DFT results

- alpha-quartz SiO2 [P3221], interstitial Cu, charge 0, spin 1/2, about C2 symmetry, nucleus: O with 2 Si at 1.63 to 1.64 Å and 1 Cu at 2.15 Å, 2.15 Å from the atom with the most spin, mean of 2 alike: HSE06 (remark: this charge is never the stable one) smallest-magnitude principal value of the ¹⁷O hyperfine tensor -20.4 MHz, ¹⁷O HFC principal value Aii (second largest in magnitude) -20.5 MHz, ¹⁷O principal hyperfine coupling constant (largest in magnitude) -25.8 MHz, A_iso^core(¹⁷O) 0.85 MHz